Simulation summary

Si vacancy with N in place of C beside it near the interface of nitrided SiO2 on the polar faces of 4H-SiC, 3.2 Å into the 4H-SiC from interface 1, the Si face, (0001), of 4H-SiC against nitrided SiO2 by r²SCAN (remark: one site in one model; a broken-symmetry spin state; the same calculation in HSE06 missed its lab check) => transition level above valence band of 4H-SiC (0/-1) 1.09 eV
C_O near the a-SiO<sub>2</sub>/a-InGaZnO<sub>4</sub> interface, 6.4 Å into the amorphous InGaZnO4 from interface 2 by r²SCAN (remark: one site in one model; one charge is only metastable; the glass itself may hold the carrier; includes a wider rearrangement of the stack; an unsure charge correction; its depth differs with its charge; the same calculation in HSE06 missed its lab check) => transition level above valence band of amorphous InGaZnO4 (+6/+4) 1.52 eV
hydroxylated α-Al<sub>2</sub>O<sub>3</sub>(0001) (15.3 bridging OH/nm²), Al atom (bonded to 3 Cl, and to 3 O of the surface) of intact adsorbed Al2Cl6, coverage 0.73 per nm² by HSE06 ΔSCF on r2SCAN+rVV10 geometries (remark: its lab check passed, but had no case like this; partly dissociated, with a bond stretched by over 18%) => core-level Al 2p3/2 binding-energy shift (relative to the substrate's own line) 1.60 eV
tetragonal Al<sub>3</sub>Ru<sub>2</sub> (I4/mmm), palladium diffusion via vacancies, starting from Pd on Al's site and a vacancy of Al, whose lowest pair has Pd moved to Ru's site by RPBE on r2SCAN geometries (remark: the same calculation in r2SCAN missed its lab check; an upper bound) => activation energy of diffusion at a fixed vacancy concentration 0.74 eV
zinc-blende SiGe (F-43m), interstitial Co, an ordered alloy, charge 0, spin 3/2, about Td symmetry, nucleus: Ge with 4 Si at 2.40 to 2.41 Å, 4.86 Å from the atom with the most spin, mean of 4 alike by HSE (remark: the isotropic part lacks core polarization) => isotropic ⁷³Ge hyperfine coupling a -9.88 MHz, axial ⁷³Ge hyperfine coupling b (A∥ = a + 2b) -0.17 MHz
CuCl<sub>2</sub> bulk phase (C2/m), etch reaction CuCl2(s) + NH3(g) → CuCl(NH2)(g) + HCl(g) by rev-vdW-DF2//r2SCAN+rVV10 (remark: only r2SCAN+rVV10 has a lab check's verdict) => overall reaction energy per atom removed 1.99 eV
transition state for O penetration into the Ru(0001) surface, the most weakly bound atom of an adsorbed layer of 10.5 O atoms/nm² (6 per cell), with the others left on the surface, between its most stable site up to 2.15 Å deep and that 2.15 to 4.3 Å deep by rev-vdW-DF2 => height of O above the clean surface's top atoms -2.88 Å, distance from O to the nearest Ru 1.88 Å, distance from O to the nearest other O of the layer 4.57 Å, Bader charge of O -0.94 e
aqueous cleavage of the Si-N bond of SiH3-NHSiH3 (a cluster model of hydrogen-rich nitride or polysilazane) by F⁻, 3 further explicit waters, etchant at 1 mol/L, associative path by ωB97M-V/C-PCM//B3LYP-D4 (remark: this method missed its lab check; rough, as its top isn't a saddle; ωB97M-V's Si-N barriers are far below those from measured etch rates) => log10 of the Eyring rate per bond in s⁻¹ (25 °C, 1 mol/L of etchant) -1.3
amorphous In-Ga-Zn-O (In:Ga:Zn = 1:4:1), O atom (bonded to 1 In, 1 Ga and 1 Zn at 1.82 to 2.14 Å), defect-free, quenched sample 8 by LAK on r2SCAN geometries (remark: such values missed their lab check; a learned potential made the glass) => quadrupole coupling C_Q of ¹⁷O 5.07 MHz
rutile GeO2 (P42/mnm), Hg on Ge's site, net spin 0 μB at charge +2 and 1 μB at charge +1 by r²SCAN (remark: a lower electronic state was found; one charge would lose its carrier to a band; such values missed their lab check) => relaxation energy (charge +2, from the geometry of charge +1) 0.47 eV, Huang Rhys factor (charge +2, from the geometry of charge +1) 6.4, effective phonon energy (charge +2, along the +2/+1 configuration coordinate) 52 meV, relaxation energy (charge +1, from the geometry of charge +2) 0.66 eV, Huang Rhys factor (charge +1, from the geometry of charge +2) 9.3, effective phonon energy (charge +1, along the +2/+1 configuration coordinate) 59 meV
In<sub>2</sub>O<sub>3</sub> in the amorphous phase, O atom (bonded to 4 In; 3.26 Å from the defect) at interstitial H (charge +1; as a hydroxyl; nearest metals In at 2.6 Å, In at 2.6 Å, In at 2.6 Å, In at 2.7 Å and In at 2.8 Å) by r²SCAN (remark: such values missed their lab check; a learned potential made the glass) => quadrupole coupling C_Q of ¹⁷O 2.21 MHz, field-gradient asymmetry η 0.08
amorphous In-Zn oxide (In:Zn = 1:1), In atom (bonded to 5 O; 3.90 Å from the defect) at an O vacancy holding one H (charge +1; as H on metal; the missing O was bonded to 1 In and 3 Zn; nearest metals In at 1.8 Å, Zn at 2.1 Å, Zn at 2.3 Å, Zn at 3.1 Å and Zn at 3.3 Å) by r²SCAN (remark: not checked against measurements; a learned potential made the glass; includes a lasting rearrangement of the glass; without the cell's charged background, about 0.2 eV higher per unit of positive charge; with the core hole its sign may differ) => initial-state In 1s binding-energy shift (relative to its element's mean in the defect-free film) -0.14 eV, initial-state In 1s binding-energy shift (relative to the same atom without the defect) -0.13 eV
a-GaZnO (Ga:Zn = 1:1), Zn atom (bonded to 5 O; 3.48 Å from the defect) at interstitial H (charge -1; as H on metal; nearest metals Zn at 1.6 Å, Ga at 1.8 Å, Zn at 2.4 Å, Ga at 3.0 Å and Zn at 3.1 Å) by LAK on r2SCAN geometries (remark: such values missed their lab check; a learned potential made the glass; usually not the lowest form at this charge) => quadrupole coupling C_Q of ⁶⁷Zn -21.1 MHz
Pca2₁ ZrO<sub>2</sub> with 6.25% Ga on cation sites, compensated by vacancies on 1.56% of O sites, (001) film at +2% biaxial strain, one quasi-random Zr30Ga2O63 cell, lowest unconstrained path found for polarization reversal in 32 formula units by r²SCAN (remark: not checked against measurements) => switching barrier 50.3 meV per formula unit
cubic ordered AlSb<sub>0.125</sub>As<sub>0.875</sub> (F-43m), molybdenum at the aluminum position, an ordered alloy, on the 16e site with 3 As + 1 Sb neighbours at a mean 2.49 Å by HSE (remark: less sure for a partly filled d or f shell) => transition level above valence band (+1/0) 0.96 eV, transition level below conduction band (+1/0) 0.71 eV
β-Si<sub>3</sub>N<sub>4</sub>(0001) with 6.0 NH<sub>2</sub>/nm² and 6.0 NH/nm², band of the antisymmetric N-H stretch of NH2 bonded to Si (one mode per cell) at the reacting site after the step N-H* + HfI4 → N-HfI3* + HI, 1.5 nm² cell by r2SCAN+rVV10 (remark: not checked against measurements; the product may have lower forms) => infrared intensity (per cell, field normal to the surface) 1.4 km/mol
decomposition of the SiF adsorbate to F and Si adatoms on rhodium (100) by r2SCAN+rVV10//rev-vdW-DF2 (remark: the same calculation in rev-vdW-DF2 missed its lab check) => activation barrier from the adsorbed reactant 2.25 eV
vacuum-separated Hf<sub>0.5</sub>Zr<sub>0.5</sub>O<sub>2</sub> (001) slab containing 6 cation planes and constructed from the non-centrosymmetric orthorhombic structure (space group Pca2_1), polar axis c, Hf and Zr in alternate planes, 1×2 cell, with 2 × (OH⁻ added on the positive face and H⁺ added on the negative face), doped with 1 Ca for Hf and 1 O vacancy per 53 Å² cell, dopants in the outermost cation layer at the polarization's negative face by one-shot HSE06 on r2SCAN+rVV10 orbitals and geometries (remark: not checked against measurements) => solution energy (taking up rock-salt CaO and giving off monoclinic HfO2) -1.048 eV per Ca
encounter complex for gas-phase conversion of AlF<sub>3</sub> and GeH<sub>4</sub> into AlHF<sub>2</sub> and GeH<sub>3</sub>F by ligand exchange, singlet by ωB97X-D3(BJ) => entropy at 298 K and 1 bar relative to the separated reactants -106.5 J/(mol K), Al-Ge distance (additional bond between the two reactants) 3.00 Å, Al-Ge Mayer bond order (additional bond between the two reactants) 0.18, total Hirshfeld charge on the first reactant's atoms -0.25 e
BaTiO<sub>3</sub> perovskite with 4 Ba→K and 4 Ti→Ta substitutions per 8 formula units, one quasi-random cell, stress-free, space group Cc by r2SCAN+rVV10 (remark: not checked against measurements) => mean bond length of Ta 1.991 Å, shortest bond of Ta 1.941 Å, effective coordination number of Ta 6, largest displacement of Ta from its ideal site 0.06 Å, largest displacement of O from its ideal site 0.09 Å
amorphous In-Zn oxide (In:Zn = 1:2), O atom (bonded to 4 In; 3.52 Å from the defect) at interstitial H (charge -1; as a hydroxyl; nearest metals Zn at 2.2 Å, In at 2.5 Å, Zn at 2.5 Å, Zn at 2.6 Å and Zn at 2.7 Å) by r²SCAN (remark: such values missed their lab check; a learned potential made the glass; it may ionize in a larger cell; metals trap two of the electrons, and in HSE06 such forms are almost never as stable as charge +1; includes a lasting rearrangement of the glass; the sign means little, as η is near 1) => quadrupole coupling C_Q of ¹⁷O -1.71 MHz, field-gradient asymmetry η 0.95
tetragonal WSi<sub>2</sub> (I4/mmm), freestanding 1.14-nm-thick (110)-oriented thin film, 5 atomic layers, with 5.6 H atoms/nm² adsorbed in an ordered layer on the top face by PBEsol on rescaled r2SCAN geometries (remark: this method missed its lab check on elements' work functions) => work function (mean of the top and bottom faces) 4.79 eV
gaseous Rh(O)H, name: hydridooxorhodium by G0W0@ωB97X-D3(BJ)//ωB97X-D3(BJ) (remark: not checked against measurements) => binding energy of occupied level 1 (counted from the highest, with levels of like energy grouped) 9.0 eV, binding energy of occupied level 2 (counted from the highest, with levels of like energy grouped) 9.5 eV, binding energy of occupied level 3 (counted from the highest, with levels of like energy grouped) 10.0 eV, binding energy of occupied level 4 (counted from the highest, with levels of like energy grouped) 10.8 eV, binding energy of occupied level 5 (counted from the highest, with levels of like energy grouped) 12.2 eV, binding energy of occupied level 6 (counted from the highest, with levels of like energy grouped) 12.3 eV
4H-SiC (P63mc) doped with cadmium to 3.0×10²¹ cm⁻³ (6.25% of the carbon sites), periodic array of neutral dopants, site beside 4 Si (hexagonal), at the undoped r2SCAN lattice, site symmetry 3m by r²SCAN (remark: not checked against measurements; the structure may be peculiar to so small a cell; another form is close in energy, and other methods may prefer it) => lattice strain along c if the cell were freed 3.385 %, lattice strain perpendicular to c if the cell were freed 1.251 %, linear lattice strain per dopant density 6.49 Å³, calculated change in the band gap from the dopants' lattice strain alone -0.105 eV